DFT results

When a mercury dopant on an indium site in Ni2AuIn2 (P4/mbm) (on 1 of 12 sublattice sites) is calculated with PET-MAD-S 1.6 (machine-learned potential), the substitution energy is 0.8 eV.
We ran DFT-HSE06 on a silicon dopant on an arsenic site (site 3 of 3) in Al5BN3As3 (P3m1) (on 1 of 12 sublattice sites) and found that its substitution energy is 1.2 eV.
When a lithium dopant on a copper site in tetragonal SrCuO2 (on 1 of 8 sublattice sites) is calculated with DFT-PBEsol (remark: doubtful: the cells may be in different spin or electronic states, so their differences needn't come from the stated change), the density of states within about 0.4 eV of the Fermi energy is 0.213 states/eV per atom.
We ran r2SCAN+D3(BJ)-ATM on an indium dopant on an aluminum site (site 7 of 8) in Al8PAs3Sb4 (Pm) (on 1 of 16 sublattice sites) and found that its substitution energy is 0.4 eV.